Computed values

* PtPd₂Si₂ (P4/mbm, #127): WC density of states within about 0.2 eV of the Fermi energy 0.189 states/eV per atom
* LaRhNiGa₂ (I-4m2, #119): rVV10 density of states within about 0.2 eV of the Fermi energy 0.762 states/eV per atom
* body-centered tetragonal In, biaxially strained by +3% in the (100) plane, cell otherwise fixed: HISS density of states within about 0.2 eV of the Fermi energy 0.382 states/eV per atom, average Fermi velocity 17.46 10⁵ m/s
* CoAuBi₃ (P2₁/m, #11), biaxially strained by +2% in the (001) plane, cell otherwise fixed: rev-vdW-DF2 density of states within about 0.2 eV of the Fermi energy 0.638 states/eV per atom
* HfRu₂B₂ (I4/mmm, #139), at 4 gigapascals: DFT (PBEsol) density of states within about 0.2 eV of the Fermi energy 0.605 states/eV per atom
* Ca₂RuIrGaSi (Pmm2, #25), strained +4.5% in shear between [010] and [100]: LAK density of states within about 0.2 eV of the Fermi energy 0.262 states/eV per atom
* LaAlGe (P6/mmm, #191): mBEEF density of states within about 0.2 eV of the Fermi energy 0.331 states/eV per atom
* ZrPd₂ (I4/mmm, #139): r2SCAN+D3(BJ)-ATM density of states within about 0.2 eV of the Fermi energy 0.565 states/eV per atom, average Fermi velocity 3.955 10⁵ m/s
* Ta2NbWCu2 (Cmmm): rev-vdW-DF2 density of states within about 0.2 eV of the Fermi energy 0.626 states/eV per atom
* NbIrCo (P6₃/mmc, #194), at 12 gigapascals: DFT (r2SCAN) density of states within about 0.2 eV of the Fermi energy 0.701 states/eV per atom
* Mg₂NiSi (P6₃/mmc, #194): DFT (LDA) density of states within about 0.2 eV of the Fermi energy 0.332 states/eV per atom
* Lu₃GaN (Pm-3m, #221), in the Sc₃GaN lattice: hybrid DFT (HSE06) density of states within about 0.2 eV of the Fermi energy 0.250 states/eV per atom
* Ca₂PdNiZn (Imm2, #44): vdW-DF-cx density of states within about 0.2 eV of the Fermi energy 0.457 states/eV per atom
* ZrAuCl₆ (P-1, #2), ε_biax = -2% in the (010) plane: r2SCAN+D3(BJ)-ATM density of states within about 0.2 eV of the Fermi energy 0.570 states/eV per atom, strain energy 4.702 meV/atom, average of the two in-plane principal stresses (tension taken as positive) -1.519 GPa
* TiMo₂ (P4/nmm, #129): DFT (r2SCAN) density of states within about 0.2 eV of the Fermi energy 0.963 states/eV per atom, ħω_p (directional average) 5.040 eV, in-plane Drude plasma frequency 5.478 eV, unscreened plasma frequency along c 4.024 eV, directionally averaged resistivity–mean free path product 8.342 10⁻¹⁶ Ω m², (ρλ)_ab 6.984 10⁻¹⁶ Ω m²
* TiAl₃ (Pm-3m, #221), at 12 gigapascals: hybrid DFT (HSE06) density of states within about 0.2 eV of the Fermi energy 0.451 states/eV per atom, average Fermi velocity 6.097 10⁵ m/s
* TiMoS₄ (R3m, #160): DFT (LDA) density of states within about 0.2 eV of the Fermi energy 0.297 states/eV per atom
* HfMoS3Te (P3m1), +0.8% biaxial strain in the (0001) plane: rVV10 density of states within about 0.2 eV of the Fermi energy 0.364 states/eV per atom, strain energy 1.684 meV/atom, average of the two in-plane principal stresses (tension taken as positive) 1.481 GPa
* NbMo₅ (Cmmm, #65), in the VMo₅ lattice: DFT (r2SCAN) density of states within about 0.2 eV of the Fermi energy 0.482 states/eV per atom, ħω_p (directional average) 7.966 eV, directionally averaged resistivity–mean free path product 7.129 10⁻¹⁶ Ω m²
* BaSrPdSi (R3m, #160): DFT (r2SCAN) density of states within about 0.2 eV of the Fermi energy 0.609 states/eV per atom, ħω_p (directional average) 2.648 eV, in-plane Drude plasma frequency 3.175 eV, unscreened plasma frequency along c 0.932 eV, directionally averaged resistivity–mean free path product 32.78 10⁻¹⁶ Ω m², (ρλ)_ab 23.97 10⁻¹⁶ Ω m²
* VMoSi₂ (Pmm2, #25): WC density of states within about 0.2 eV of the Fermi energy 0.668 states/eV per atom, average Fermi velocity 3.757 10⁵ m/s
* Cu (Fm-3m), +2% uniaxial strain along [110]: r2SCAN+D3(BJ) density of states within about 0.2 eV of the Fermi energy 0.282 states/eV per atom, average Fermi velocity 11.45 10⁵ m/s, ħω_p (directional average) 9.318 eV, directionally averaged resistivity–mean free path product 6.507 10⁻¹⁶ Ω m², strain energy 2.102 meV/atom, stress along the uniaxial loading direction (positive for tension) 2.890 GPa [experiment: unstrained Cu (Fm-3m): plasma energy 8.7 eV (Drude fit with constant interband permittivity)]
* ZrTaTi₂Si₄ (Pm, #6): DFT (PBEsol) density of states within about 0.2 eV of the Fermi energy 0.452 states/eV per atom, Voigt–Reuss–Hill shear modulus 102.8 GPa, E_Hill 256.1 GPa, Poisson's ratio (Hill) 0.245, polycrystalline longitudinal sound velocity 6.846 km s⁻¹, vt (polycrystal) 3.978 km s⁻¹
* Ir₃Ga₂Al (P4/mmm, #123): SCAN density of states within about 0.2 eV of the Fermi energy 0.351 states/eV per atom
* Ba₂Sb (I4/mmm, #139), -1.5% uniaxial deformation along [110], cell otherwise fixed: optB88-vdW (remark: doubtful) density of states within about 0.2 eV of the Fermi energy 0.622 states/eV per atom
* ordered Sn₀.₈₇₅Si₀.₁₂₅ (R3m, #160), biaxially strained by +1.5% in the (11-20) plane, cell otherwise fixed: r2SCAN+SOC density of states within about 0.2 eV of the Fermi energy 0.051 states/eV per atom
* Y₂AgAuTe (P-6m2, #187), at 3 gigapascals: hybrid DFT (HSE06) density of states within about 0.2 eV of the Fermi energy 0.761 states/eV per atom
* V₄C₂AsSe (P-6m2, #187), in the Ti₄C₂AsSe lattice: DFT (r2SCAN) density of states within about 0.2 eV of the Fermi energy 0.788 states/eV per atom
* MnAlSi (I4/mmm, #139), in the MnGaSi lattice: DFT (PBEsol) density of states within about 0.2 eV of the Fermi energy 0.710 states/eV per atom
* CaCdSn (P6₃mc, #186): DFT (PBEsol) density of states within about 0.2 eV of the Fermi energy 0.124 states/eV per atom
* RuIr₂ (P-3m1, #164): vdW-DF3-opt1 density of states within about 0.2 eV of the Fermi energy 0.915 states/eV per atom, average Fermi velocity 6.421 10⁵ m/s
* WRu₂Ag (Cmcm, #63): DFT (LDA) density of states within about 0.2 eV of the Fermi energy 1.032 states/eV per atom